DFT results

PBE run on NbMoCo4 [F-43m], -1.2% biaxial strain in the (001) plane finished: DOS near E_F (about ±0.2 eV) = 1.761 states/eV per atom
LDA run on CoNiSi2 [P4/mmm], -1.2% isotropic strain within the (100) plane finished: DOS near E_F (about ±0.2 eV) = 0.497 states/eV per atom, strain energy = 1.057 meV atom⁻¹, mean in-plane stress (negative in compression) = -1.214 GPa
PBEsol run on palladium monosilicide (PdSi) [P213] finished: DOS near E_F (about ±0.2 eV) = 0.318 states/eV per atom
MS2 run on BaPd2As2 [P4/mmm] finished: DOS near E_F (about ±0.2 eV) = 0.352 states/eV per atom
PBE+SOC run on TaNi2 [I4/mmm] finished: DOS near E_F (about ±0.2 eV) = 0.479 states/eV per atom, mean carrier speed at the Fermi energy = 3.842 10⁵ m/s
PW91 run on RuCoSi4 [P4/mmm], at p = 16 GPa finished: DOS near E_F (about ±0.2 eV) = 0.373 states/eV per atom
r2SCAN run on TiMoC2 [P4/mmm], on the lattice of TiZrC2 finished: DOS near E_F (about ±0.2 eV) = 0.487 states/eV per atom, mean carrier speed at the Fermi energy = 5.476 10⁵ m/s, G_H = 139.8 GPa, VRH Young's modulus = 325.4 GPa, c11 = 357.1 GPa, c12 = 45.14 GPa
TPSS run on Hf2Zr2NbC3N2 [Imm2] finished: DOS near E_F (about ±0.2 eV) = 0.276 states/eV per atom
LDA run on Mg3CuO4 [Pm-3m] finished: DOS near E_F (about ±0.2 eV) = 0.170 states/eV per atom
rVV10 run on Na2ScBiSb [P4/nmm], at p = 0.5 GPa finished: DOS near E_F (about ±0.2 eV) = 0.798 states/eV per atom
r2SCAN run on Sc2Co2N3Cl3 [P-6m2] (remark: not the ground state) finished: DOS near E_F (about ±0.2 eV) = 0.566 states/eV per atom, spin polarisation of the electronic states near the Fermi level = -71.41 %, highest spin moment of any atom = 2.406 Bohr magnetons
r2SCAN+rVV10 run on delta2-molybdenum mononitride finished: DOS near E_F (about ±0.2 eV) = 0.459 states/eV per atom, mean carrier speed at the Fermi energy = 7.169 10⁵ m/s
LDA run on TaWTe4 [P-6m2], -1% biaxial strain in the (0001) plane finished: DOS near E_F (about ±0.2 eV) = 0.576 states/eV per atom, strain energy = 2.978 meV atom⁻¹, mean in-plane stress (negative in compression) = -1.820 GPa
r2SCAN run on beta-LiAl [Fd-3m], -1% biaxial strain in the (111) plane finished: DOS near E_F (about ±0.2 eV) = 0.132 states/eV per atom, strain energy = 1.368 meV atom⁻¹, mean in-plane stress (negative in compression) = -1.412 GPa
RPBE+D3 run on Ga2S2Se [P-3m1], at p = 4 GPa finished: DOS near E_F (about ±0.2 eV) = 0.412 states/eV per atom
PBEsol run on Ti3AlC [Pm-3m] finished: DOS near E_F (about ±0.2 eV) = 0.582 states/eV per atom